DFT results

monoclinic Ag$_{5}$Na$_{7}$Sb$_{4}$O$_{16}$ (space group P2) was studied in HSE06 hybrid DFT (remark: doubtful: the cell and its end members may not have kept one structure), where its energy of mixing from Ag3SbO4 and Na3SbO4 in the P4122 structure equals -14.48 meV/atom.